Simulation summary

crystal  system  functional  remark  out-of-plane polar offset Δz(cation–anion) at cation plane 8 [Å]
polar Pca2_1 Hf0.5Zr0.5O2(001) slab between the (110) faces of two molybdenum electrodes shorted together  8 cation planes thick, ordered alloy, bcc Mo strained to fit the film, abrupt single-domain model, polarization counted from cubic fluorite, with 1/2 O added and 1/2 H added for each outermost cation at its top interface, polarized toward the top interface, planes counted from the interface that the polarization points away from  r2SCAN+rVV10  not checked against measurements  0.29
a shorted capacitor of polar (Pca21) Hf0.5Zr0.5O2 (001) between W(110) electrodes  8 cation planes thick, ordered alloy, bcc W strained to fit the film, abrupt single-domain model, polarization counted from cubic fluorite, with 1/2 O added and 1/2 H added for each outermost cation at its top interface, polarized toward the top interface, planes counted from the interface that the polarization points away from  r2SCAN+rVV10  not checked against measurements  0.30
short-circuited TiN(111)/Pca2_1-Hf0.5Zr0.5O2(001)/TiN(111) heterostructure with each electrode terminated by its Ti plane  8 cation planes thick, ordered alloy, rock-salt TiN strained to fit the film, abrupt single-domain model, polarization counted from cubic fluorite, with 1 O added for each outermost cation at its top interface, polarized toward the top interface, planes counted from the interface that the polarization points away from  r2SCAN+rVV10  not checked against measurements  0.08